{"formula": "ordered W0.5Mo0.5S2", "case": "two-dimensional crystal", "xc": "DFT (PBEsol)", "ionization potential (IP) [eV]": 5.83}
{"formula": "BaMnSb2", "sg": "I4/mmm", "case": "ε_biax = +3% in the (001) plane, all other strains zero", "xc": "DFT (PBEsol)", "average nearest-neighbor distance ⟨dNN⟩ [Å]": 3.049, "min. Mn–1NN distance [Å]": 2.717, "longest Mn bond length in the first coordination shell [Å]": 2.717}
{"formula": "ReAsF", "sg": "P-6m2", "xc": "PBE+D3(BJ)", "density of electronic states g(E) within roughly 0.2 eV on either side of the Fermi level [states/eV per atom]": 0.705}
{"formula": "Ru4GeSi", "sg": "P-6m2", "case": "at 6 GPa", "xc": "DFT (r2SCAN)", "density of electronic states g(E) within roughly 0.2 eV on either side of the Fermi level [states/eV per atom]": 0.889, "spin polarisation of the electronic states near the Fermi level [%]": -48.02}
{"formula": "ZnSO4", "sg": "F-43m", "case": "under 6 GPa", "xc": "HSE06@PBE", "computed minimum direct energy gap [eV]": 6.996}
{"formula": "Ti2CN", "sg": "Cm", "xc": "GFN1-xTB (tight binding)", "E − E(C2/m ordering) [meV/atom]": 2.293}
{"formula": "HfZrGeTiO8", "sg": "I-4", "xc": "RPBE", "computed bandgap [eV]": 3.14}
{"formula": "RuNiCo2", "sg": "P4/mmm", "case": "under 6 GPa", "xc": "revPBE", "volume per atom [Å³/atom]": 11.7}